DFT results

Ta4NbW (C2/m) by optB86b-vdW → electronic density of states near the Fermi level (within about 0.2 eV) 1.160 states/eV per atom
NaCl-type scandium monosulfide, uniaxial strain ∥ [001]: -0.75% by LAK → electronic density of states near the Fermi level (within about 0.2 eV) 0.530 states/eV per atom, average band velocity magnitude at EF 7.345 10⁵ m/s, ΔE vs. the undeformed cell 1.105 meV per atom, uniaxial stress (tension positive) -1.913 GPa